Compound  Symmetry  System  Theory  Transition level above valence band (+1/0) [eV]  Transition level below conduction band (+1/0) [eV]  Transition level above valence band (0/-1) [eV]  Transition level below conduction band (0/-1) [eV]
orthorhombic CaZrO3  Pnma  Li on Ca's site  DD-RSH-CAM  1.83  5.19  1.87  5.15